DFT results

Calculations on tetragonal Pb3SnS4 (space group No. 123) (ordered P4/mmm structure) with PBEsol (remark: doubtful: the cells may differ in a second way, such as a distortion that only some of them made, so their differences needn't come from the stated change) yield a total energy with respect to the Pmn21-ordered phase of 1.667 meV atom⁻¹.
Calculations on monoclinic Mg2TiSiN4 (space group No. 6) with SevenNet-l3i5 (machine-learned potential) yield a total energy with respect to the Pmn21-ordered phase of 30.22 meV atom⁻¹.
With PBEsol, we obtain for monoclinic Zn4SSe3 (space group No. 7) a total energy with respect to the Pmn21-ordered phase of 1.906 meV atom⁻¹.
With MACE-MPA-0+D3(BJ) (machine-learned potential), we obtain for orthorhombic SnSSe (space group No. 36) a total energy with respect to the Pmn21-ordered phase of 8.588 meV atom⁻¹.
Calculations on Li3TaO4 (space group P-421m) with PBEsol yield a total energy with respect to the Pmn21-ordered phase of 37.85 meV atom⁻¹.
With PET-OMat-S (machine-learned potential), we obtain for monoclinic Cd4S3Se (space group No. 7) a total energy with respect to the Pmn21-ordered phase of 1.159 meV atom⁻¹.
Calculations on MgHF (space group I41md) with PET-MAD-S 1.6 (machine-learned potential) yield a total energy with respect to the Pmn21-ordered phase of -7.311 meV atom⁻¹.
With vdW-DF2, we obtain for orthorhombic Mg2GaSbN4 (space group No. 26) (remark: doubtful: it includes the strain energy of another functional's geometry) a total energy with respect to the Pmn21-ordered phase of 48.15 meV atom⁻¹.
Calculations on AgInS2 (space group P-4m2) with optPBE-vdW (remark: doubtful: it includes the strain energy of another functional's geometry) yield a total energy with respect to the Pmn21-ordered phase of -59.91 meV atom⁻¹.
With r2SCAN+rVV10, we obtain for orthorhombic PdPtB (space group No. 43) (remark: doubtful: it includes the strain energy of another functional's geometry) a total energy with respect to the Pmn21-ordered phase of -8.551 meV atom⁻¹.
Calculations on monoclinic Li2SOH2 (space group No. 6) with MACE-MPA-0 (machine-learned potential) yield a total energy with respect to the Pmn21-ordered phase of 5.468 meV atom⁻¹.